DFT results

We ran HSE06//r²SCAN+rVV10 on a single Au adatom on monolayer 1T-PtSe2 (remark: the same calculation in r2SCAN+rVV10 missed its lab check on barriers; the program warned about an electronic state; may depend on the cell and k-mesh) and found that its hopping diffusion barrier in the easiest direction is 0.199 eV.
When an isolated Zn atom on a single MoTe2 layer is calculated with DFT (PBEsol) (remark: the same calculation in r2SCAN+rVV10 missed its lab check on barriers), the hopping diffusion barrier in the easiest direction is 0.069 eV.
We ran r²SCAN+rVV10 on a lone Os ad-atom on Ir(111) (remark: this method missed its lab check on barriers; functionals disagree on its spin) and found that its hopping diffusion barrier in the easiest direction is 0.396 eV.
When a single Sn adatom on Si(111), with one H on each top Si atom is calculated with rev-vdW-DF2 (remark: the same calculation in r2SCAN+rVV10 missed its lab check on barriers; it has partly or wholly broken a bond of the surface; assumes that the spin changes freely along the path), the hopping diffusion barrier in the easiest direction is 0.904 eV.
When an isolated Pb atom on a single WS2 layer is calculated with DFT (PBEsol) (remark: the same calculation in r2SCAN+rVV10 missed its lab check on barriers), the hopping diffusion barrier in the easiest direction is 0.200 eV.
We ran r²SCAN+rVV10 on a single Co adatom on the Ta(110) surface alloy with 25 at.% W in the outermost layer (remark: not checked against measurements; functionals disagree on its spin; the added element's arrangement is assumed) and found that its hopping diffusion barrier in the easiest direction is 0.776 eV.
We ran r²SCAN+rVV10 on a single Co adatom on the Cu(111) surface alloy with 25 at.% W in the outermost layer (remark: not checked against measurements; the adatom is metastable, as it's lower once it enters or rearranges the surface; it may sink or react before it hops; functionals disagree on its spin; the added element's arrangement is assumed) and found that its hopping diffusion barrier in the easiest direction is 0.395 eV and its barrier for exchange with a surface atom is 0.583 eV.
We ran RPBE on a lone Cu ad-atom on Fe(100) (remark: the same calculation in r2SCAN+rVV10 missed its lab check on barriers) and found that its hopping diffusion barrier in the easiest direction is 0.485 eV and its barrier for exchange with a surface atom is 0.639 eV.
We ran DFT (PBEsol) on a lone Cu ad-atom on Al(111) (remark: the same calculation in r2SCAN+rVV10 missed its lab check on barriers) and found that its hopping diffusion barrier in the easiest direction is 0.025 eV.
When a lone Ir ad-atom on Nb(100) is calculated with DFT (PBEsol) (remark: the same calculation in r2SCAN+rVV10 missed its lab check on barriers), the hopping diffusion barrier in the easiest direction is 2.091 eV and the barrier for exchange with a surface atom is 1.405 eV.
When a lone fluorine adatom on a hexagonal BN monolayer is calculated with rev-vdW-DF2 (remark: the same calculation in r2SCAN+rVV10 missed its lab check on barriers), the hopping diffusion barrier in the easiest direction is 0.677 eV.
We ran r²SCAN+rVV10 on a lone C ad-atom on Ni(100) (remark: this method missed its lab check on barriers) and found that its hopping diffusion barrier in the easiest direction is 1.174 eV.
When a single W adatom on the Mo(110) surface alloy with 25 at.% Pb in the outermost layer is calculated with r²SCAN+rVV10 (remark: not checked against measurements; the adatom is metastable, as it's lower once it enters or rearranges the surface; the added element's arrangement is assumed), the hopping diffusion barrier in the easiest direction is 1.930 eV and the barrier for exchange with a surface atom is 1.666 eV.
We ran DFT (PBEsol) on a single Y adatom on Zn(0001) (remark: the same calculation in r2SCAN+rVV10 missed its lab check on barriers) and found that its hopping diffusion barrier in the easiest direction is 0.545 eV.
When a lone Hf ad-atom on Ag(111) is calculated with r²SCAN+rVV10 (remark: this method missed its lab check on barriers; functionals disagree on its spin), the hopping diffusion barrier in the easiest direction is 0.011 eV.
When one Sn atom adsorbed on O-covered TiN(111) (1 ML O at the positions of the next N plane) is calculated with rev-vdW-DF2 (remark: the same calculation in r2SCAN+rVV10 missed its lab check on barriers; an idealized termination), the hopping diffusion barrier in the easiest direction is 0.279 eV.
We ran r²SCAN+rVV10 on Fe/NiAl(110) (single adatom, bare surface) (remark: this method missed its lab check on barriers) and found that its hopping diffusion barrier in the easiest direction is 0.466 eV and its hopping diffusion barrier in the second easiest direction is 0.594 eV.
We ran DFT (PBEsol) on a lone Ti atom adsorbed on Ru(0001) with both in-plane lattice constants expanded by 1.5% (remark: not checked against measurements) and found that its hopping diffusion barrier in the easiest direction is 0.380 eV.
We ran r²SCAN+rVV10 on a single Ni atom adsorbed on the pristine β-Si3N4(0001) surface (remark: this method missed its lab check on barriers; functionals disagree on its spin; the surface is metastable, as it has a lower form) and found that its hopping diffusion barrier in the easiest direction is 1.362 eV.
When a single Fe adatom on monolayer 1T-SnS2 is calculated with DFT (PBEsol) (remark: the same calculation in r2SCAN+rVV10 missed its lab check on barriers), the hopping diffusion barrier in the easiest direction is 1.043 eV.